{"compound": "third transition state in the aqueous cleavage of the Si-O bond of Si(OSiH3)2(OH)-OSiH3 (a cluster model of SiO2) by two HF", "system": "3 further explicit waters, etchant at 1 mol/L, its parts already together, associative path; at this point: Si-O breaks", "method": "ωB97M-V/SMD//B3LYP-D4", "Si-O Wiberg bond order (bond to the leaving group)": 0.22, "intrinsic atomic orbital charge on the central Si [e]": 1.94, "intrinsic atomic orbital charge on the leaving O [e]": -0.86}
{"compound": "second intermediate in the aqueous cleavage of the Si-O bond of Si(OH)F2-OSiH3 (a cluster model of SiO2) by NH2OH (by its O)", "system": "3 further explicit waters, etchant at 1 mol/L, associative path; at this point: adduct", "method": "ωB97M-V/SMD//B3LYP-D4", "Si-O Wiberg bond order (bond to the leaving group)": 0.56, "intrinsic atomic orbital charge on the central Si [e]": 1.90, "intrinsic atomic orbital charge on the leaving O [e]": -1.04}
{"compound": "SiO2 model cluster Si(OSiH3)2Cl-OSiH3 at the second transition state of its silicon–oxygen bond scission by H3PO4 in aqueous medium", "system": "3 further explicit waters, etchant at 1 mol/L, associative path; at this point: Si-O breaks and H transfer", "method": "ωB97M-V/SMD//B3LYP-D4", "Si-O Wiberg bond order (bond to the leaving group)": 0.43, "intrinsic atomic orbital charge on the central Si [e]": 1.76, "intrinsic atomic orbital charge on the leaving O [e]": -0.90}
{"compound": "third intermediate in the aqueous cleavage of the Si-O bond of SiF3-OSi(OH)3 (a cluster model of SiO2) by water (helped by H2PO4⁻)", "system": "3 further explicit waters, etchant at 1 mol/L, associative path; at this point: adduct", "method": "ωB97M-V/SMD//B3LYP-D4", "Si-O Wiberg bond order (bond to the leaving group)": 0.39, "intrinsic atomic orbital charge on the central Si [e]": 2.03, "intrinsic atomic orbital charge on the leaving O [e]": -0.87}
{"compound": "second transition state in the aqueous cleavage of the Si-O bond of Si(CH3)3-OSi(OH)3 (a cluster model of a silylated oxide or low-k film) by HF", "system": "3 further explicit waters, etchant at 1 mol/L, associative path; at this point: Si-O breaks and 2 H transfers", "method": "ωB97M-V/SMD//B3LYP-D4", "Si-O Wiberg bond order (bond to the leaving group)": 0.40, "intrinsic atomic orbital charge on the central Si [e]": 1.54, "intrinsic atomic orbital charge on the leaving O [e]": -1.01}
{"compound": "the third transition state in the aqueous cleavage of the Si-O bond of Si(OSiH3)(OH)F-OSiH3 (a cluster model of SiO2) by HF", "system": "3 further explicit waters, etchant at 1 mol/L, associative path; at this point: Si-O breaks", "method": "ωB97M-V/SMD//B3LYP-D4", "Si-O Wiberg bond order (bond to the leaving group)": 0.22, "intrinsic atomic orbital charge on the central Si [e]": 2.00, "intrinsic atomic orbital charge on the leaving O [e]": -0.87}
{"compound": "intermediate in the aqueous cleavage of the Si-O bond of Si(CH3)2F-OSiH3 (a cluster model of a low-k organosilicate) by F⁻", "system": "3 further explicit waters, etchant at 1 mol/L, associative path; at this point: adduct", "method": "ωB97M-V/SMD//B3LYP-D4", "Si-O Wiberg bond order (bond to the leaving group)": 0.69, "intrinsic atomic orbital charge on the central Si [e]": 1.74, "intrinsic atomic orbital charge on the leaving O [e]": -1.01}
{"compound": "third intermediate in the aqueous cleavage of the Si-O bond of Si(OSiH3)2F-OSiH3 (a cluster model of SiO2) by water (helped by H2PO4⁻)", "system": "3 further explicit waters, etchant at 1 mol/L, associative path; at this point: adduct", "method": "ωB97M-V/SMD//B3LYP-D4", "Si-O Wiberg bond order (bond to the leaving group)": 0.37, "intrinsic atomic orbital charge on the central Si [e]": 1.92, "intrinsic atomic orbital charge on the leaving O [e]": -0.87}